First-principles data

harmonic transition-state theory on rev-vdW-DF2 run on the reaction TiCpCl2* + AlH(CH3)2Cl* → Ti(CH3)CpCl2* + AlH(CH3)Cl* on Al-terminated γ-TiAl(110) (remark: this method missed its lab check on barriers; the barrier may be far too high, as the path may not begin at the reactant's lowest pose; only an estimate, as no saddle converged; further bonds break past the saddle) finished: log10 of the backward rate constant in s⁻¹ (300 °C, per site at unit coverages) = 5.7
harmonic transition-state theory on r2SCAN+rVV10//rev-vdW-DF2 run on bond scission in adsorbed AlH2(N(CH3)3) yielding the adsorbates AlH2 and N(CH3)3 on the Rh(111) facet (remark: the same calculation in rev-vdW-DF2 missed its lab check on barriers; a bond is so stretched that an adsorbate may be little more than its pieces; the slab's lower magnetic state isn't used) finished: log10 of the backward rate constant in s⁻¹ (300 °C, per site at unit coverages) = 5.4
harmonic transition-state theory on rev-vdW-DF2 run on SiH3OC(CH3)(CHC(CH3)(O))(ads) → SiH2OC(CH3)(CHC(CH3)(O))(ads) + H(ads) on Ru(0001) (remark: this method missed its lab check on barriers; it probably has a faster way to split; no saddle, as the path falls straight to the products; a reactant or product has no intact minimum) finished: log10 of the backward rate constant in s⁻¹ (300 °C, per site at unit coverages) = 12.4
harmonic transition-state theory on RPBE//rev-vdW-DF2 run on the reaction Mo(OH)Cl4* → MoOCl4* + H* on Si-terminated tetragonal MoSi2(112) (remark: the surface itself rearranges) finished: log10 of the backward rate constant in s⁻¹ (300 °C, per site at unit coverages) = 2.0
harmonic transition-state theory on r2SCAN+rVV10//rev-vdW-DF2 run on SiCl2I2(ads) → SiCl2I(ads) + I(ads) on CoSi(100) with mixed Co/Si termination (remark: the same calculation in rev-vdW-DF2 missed its lab check on barriers; the slab's lower magnetic state isn't used) finished: log10 of the backward rate constant in s⁻¹ (300 °C, per site at unit coverages) = -3.0, log10 of the reaction probability per collision from the gas (300 °C) = 0.0
harmonic transition-state theory on RPBE//rev-vdW-DF2 run on CH3CH2CH3(a) → CH3CH2CH2(a) + H(a) on the W(110) facet finished: log10 of the backward rate constant in s⁻¹ (300 °C, per site at unit coverages) = 2.4, log10 of the reaction probability per collision from the gas (300 °C) = -12.2
harmonic transition-state theory on RPBE//rev-vdW-DF2 run on dissociation of SiH2OC(CF3)(CHC(CF3)(O))* into hfac* and SiH2* on the Ir(111) surface, hfac: hexafluoroacetylacetonate (remark: further bonds break past the saddle) finished: log10 of the backward rate constant in s⁻¹ (300 °C, per site at unit coverages) = 9.8
harmonic transition-state theory on RPBE//rev-vdW-DF2 run on SiF4(a) → SiF3(a) + F(a) on the Mo(110) facet (remark: the saddle is mainly another motion than the bond's breaking) finished: log10 of the backward rate constant in s⁻¹ (300 °C, per site at unit coverages) = 4.1, log10 of the reaction probability per collision from the gas (300 °C) = -8.5